Computed values

RPBE on rescaled rev-vdW-DF2 geometries run on S in place of one Ru atom 3.9 Å below the stepped Ru(10-15) surface (remark: the same calculation in rev-vdW-DF2 missed its lab check on pure metals) finished: formation energy of substitutional S on the Ru site relative to H2S(g) − H2(g) and Ru(s) = 2.26 eV
r2SCAN run on Zr_Ta substitutional defect in amorphous Ta2N, mean over sites (remark: not checked against measurements; a learned potential made the glass) finished: E_sub (vs. bulk Zr and bulk Ta) = -0.56 eV
RPBE on rescaled rev-vdW-DF2 geometries run on In in place of one Rh atom 1.8 Å below the Rh(100) surface (remark: the same calculation in rev-vdW-DF2 missed its lab check on pure metals) finished: formation energy of substitutional In at the Rh site relative to InH3(g) − 3/2 H2(g) and Rh(s) = -1.89 eV, energy of segregation from the corresponding site 3.7 Å deep to this site (negative if favorable) = -0.04 eV
r2SCAN+rVV10 on rescaled rev-vdW-DF2 geometries run on Ni/Si-terminated NiSi(111) with one Si atom 0.3 Å below the surface replaced by O, axes b < a < c, O relaxes off the site (remark: the same calculation in rev-vdW-DF2 missed its lab check on pure metals) finished: formation energy of substitutional O on the Si site relative to H2O(g) − H2(g) and Si(s) = 0.31 eV
RPBE on rescaled rev-vdW-DF2 geometries run on Mg in place of one Al atom in the top plane of the Al-terminated θ-CuAl2(001) surface (remark: the same calculation in rev-vdW-DF2 missed its lab check on pure metals; run without spin, though it may be magnetic) finished: substitution energy of Mg for Al relative to bulk Mg and bulk Al = -0.21 eV, energy of segregation from the corresponding site 4.7 Å deep to this site (negative if favorable) = -0.26 eV
RPBE on rescaled rev-vdW-DF2 geometries run on N_Ti defect at a depth of 4.5 Å in Si-terminated C49-TiSi2(021), axes a < c < b, N relaxes off the site (remark: the same calculation in rev-vdW-DF2 missed its lab check on pure metals; the real surface would probably be partly covered by its own adatoms) finished: formation energy of substitutional N at the Ti site relative to NH3(g) − 3/2 H2(g) and Ti(s) = 4.08 eV
rev-vdW-DF2 run on Co/Si-terminated CoSi(100) with one Si atom 4.4 Å below the surface replaced by Ti (remark: this method missed its lab check on pure metals; the clean slab may be magnetic) finished: substitution energy of Ti for Si relative to bulk Ti and bulk Si = 0.11 eV
r2SCAN+rVV10 on rescaled rev-vdW-DF2 geometries run on one Zn dopant at a first-layer Nb lattice site of the Nb(110) slab (remark: the same calculation in rev-vdW-DF2 missed its lab check on pure metals) finished: substitution energy of Zn for Nb relative to bulk Zn and bulk Nb = -0.48 eV, energy of segregation from the corresponding site 4.6 Å deep to this site (negative if favorable) = -0.43 eV